Computed values

- amorphous SiOC (9 at.% C, no H, modeled as Si42C10O64), reaction Si-O + H2S → Si-SH + H-O of one molecule with one Si-O bond, at one 1.63 Å bond picked as typical, with the attacked Si bonded to 4 O, and the leaving O to 2 Si at an angle of 134° to the bond, with the molecule beside it, before it reacts: r2SCAN+rVV10 (remark: the glass is a bond-switching model) Bader effective charge of the Si being attacked 3.26 e, Bader effective charge of the departing O atom -1.63 e, Bader effective charge of the S atom originating from the molecule 0.07 e, Bader charge on the transferred H atom -0.02 e